{"compound": "CH3CH2I(ads) → CH3CHI(ads) + H(ads) on Ru(0001) with 0.6 nm⁻² of preadsorbed para-cymene", "system": "1.59 nm² cell, cymene: p-cymene", "method": "optB88-vdW//rev-vdW-DF2", "remark": "the same calculation in rev-vdW-DF2 missed its lab check on clean surfaces' barriers; any barrier to entering the layer is left out; only an estimate, as no saddle converged; further bonds break past the saddle; the top lies below the separated reactants or products", "apparent activation energy relative to the gas-phase reactant [eV]": -0.83}